First-principles data

When the Mo_i defect in α-Al2O3 (charge +2, spin 1, about S6 symmetry, nucleus: Al with 6 O at 1.82 to 2.00 Å, 3.71 Å from the atom with the most spin, mean of 6 alike) is calculated with hybrid DFT (HSE06) (remark: the isotropic part lacks core polarization), the principal ²⁷Al hyperfine coupling of smallest magnitude is 2.85 MHz, the principal ²⁷Al hyperfine coupling of second-largest magnitude is 2.88 MHz and the aluminum-27 A-tensor principal value with the largest magnitude is 4.58 MHz.